r²SCAN+rVV10 predicts that Se4TeTl2 (space group C2/m, monoclinic) has a distance to the next valence band of 0.49 eV. r²SCAN+rVV10 gives BrCl2HK4 (space group P2/m, monoclinic) a distance to the next valence band of 1.89 eV. DFT (r2SCAN) gives Cl2F12Pb7 (space group P-6, hexagonal) a distance to the next valence band of 0.26 eV. DFT (r2SCAN) predicts that LiLa2ScS5 (space group Cmc21) has a distance to the next valence band of 0.02 eV. r²SCAN+rVV10 gives Cu6NbTaTe8 (space group P-4m2, tetragonal) a distance to the next valence band of 0.00 eV. DFT (r2SCAN) predicts that CLi3MgO7P (space group P2_1, monoclinic) has a distance to the next valence band of 0.00 eV. r²SCAN+rVV10 gives C24H18N4 (space group P-1, triclinic) a distance to the next valence band of 0.11 eV. r²SCAN+rVV10 gives Mo3S6Se2W (space group P-6m2, hexagonal) a distance to the next valence band of 0.10 eV.